DFT-r2SCAN predicts that Ti24Sn12O (space group P-62m) (no spin) has a volumetric mass density of 6.47 g/cm³, an E$_{coh}$ per atom of 4.64 eV atom⁻¹ and a DOS at the Fermi level of 0.788 per eV per atom. DFT-r2SCAN predicts that Pd$_2$AuIn (space group P4/mmm) has a bulk modulus K of 154 GPa. r²SCAN+rVV10 gives SrLa$_2$Y$_5$NiBi$_6$S$_2$ (space group R3m) a formation energy of -1.4 eV atom⁻¹. DFT-r2SCAN gives NaMg2Nb3WRu (space group P4/nmm) a net magnetic moment μ of 0.0 μ_B/atom. DFT-r2SCAN gives BaPb$_6$Cu$_2$S$_8$ (space group P4$_3$32) a formation energy of -0.8 eV atom⁻¹. DFT-r2SCAN predicts that La$_2$Pd$_5$Si$_2$ (space group P4/mmm) has a volumetric mass density of 8.64 g/cm³, an E$_{coh}$ per atom of 5.10 eV atom⁻¹ and a DOS at the Fermi level of 0.454 per eV per atom. DFT-r2SCAN predicts that Pd$_5$AgSn$_2$ (space group Pbam) has a volumetric mass density of 11.12 g/cm³, an energy relative to the most stable decomposition products of 32 meV per atom, an E$_{coh}$ per atom of 4.15 eV atom⁻¹ and a DOS at the Fermi level of 0.45 per eV per atom. DFT-r2SCAN predicts that La$_2$Ni$_3$ (010) (space group Cmce) (NSP calculation) has a work function Φ of 2.6 eV.